According to optB86b-vdW, cubic BaZrO3 (Pm-3m) (started as P4mm) has a computed band gap of 3.22 eV. As measured, BaZrO3 (Pm-3m) has a band gap of 5.3 eV (cubic perovskite). At the PBE level, Ge$_{2}$SiC (No. 160) (at 3 GPa) shows a computed band gap of 0.00 eV.